compound & symmetry & system & method & remark & theoretical E_g^dir [eV] \\
\hline
Hf1 Mo4 O16 Zr1 & C2 & +1% isotropic strain within the (001) plane & PBEsol & - & 2.968 \\
Na1 Pb1 Sb1 & P6_3mc & - & HSE06 & doubtful: the gap is so narrow that the bands may be crossed or inverted & 1.030 \\
Be4 Cd1 S3 Te2 & Imm2 & - & mBEEF & - & 1.918 \\
As3 In7 P4 & R3m & R3m-type order, 43% pairs of dissimilar atoms & r²SCAN+rVV10 & - & 0.521 \\
Au1 S4 Sc1 Sn1 & Imma & - & HISS & - & 1.091 \\
As5 La6 P1 & C2/m & - & HSE06 & doubtful: the gap is so narrow that the bands may be crossed or inverted & 0.521 \\
Hf1 Pt2 S2 Se4 & P3m1 & at 0.5 GPa & HSE12s & - & 1.497 \\
Ag4 Sc4 Se1 Te7 & R3m & at the lattice parameters of Sc4In4Te7Se & r²SCANh & - & 1.086 \\
Ag2 S2 Te1 Ti1 & Cmc2_1 & - & TPSSh & - & 1.567 \\
Pb5 S5 Sn1 Te1 & P3m1 & -0.5% isotropic strain within the (0001) plane & HSE06 & - & 0.858 \\
As4 O7 S1 & P-1 & at 4.5 GPa & HSE06+D3(BJ) & - & 3.906 \\
Cu3 O4 P1 & P-3m1 & - & HSE06+D3(BJ) & - & 2.382 \\